Calculated properties

w-AlN, point defect W_Al
functional: DFT-r2SCAN
Q_Bader(W), q = +3: 2.58 e
Q_Bader(W), q = +2: 2.29 e
Q_Bader(W), q = +1: 1.95 e
Q_Bader(W), q = -1: 1.03 e
Q_Bader(W), q = -2: 0.64 e

zinc-blende GaAs in F-43m, W on Ga's site
functional: DFT-r2SCAN
Q_Bader(W), q = +1: 0.99 e
Q_Bader(W), q = -1: 0.75 e

ferroelectric LiTaO3 in R3c, W on Li's site
functional: DFT-r2SCAN
Q_Bader(W), q = +5: 3.17 e
Q_Bader(W), q = +4: 2.83 e
Q_Bader(W), q = +3: 2.47 e
Q_Bader(W), q = +2: 2.09 e
Q_Bader(W), q = +1: 1.86 e
Q_Bader(W), q = -1: 1.40 e

rhombohedral FOY in R-3m, no. 166, point defect W_i
functional: DFT-r2SCAN
remark: this charge state isn't settled
Q_Bader(W), q = +6: 3.06 e
Q_Bader(W), q = +4: 2.32 e
Q_Bader(W), q = +3: 1.92 e
Q_Bader(W), q = +2: 1.54 e
Q_Bader(W), q = +1: 1.13 e
Q_Bader(W), q = 0: 0.73 e

ferroelectric orthorhombic HfO2, point defect W_Hf
functional: DFT-r2SCAN
Q_Bader(W), q = -4: 0.95 e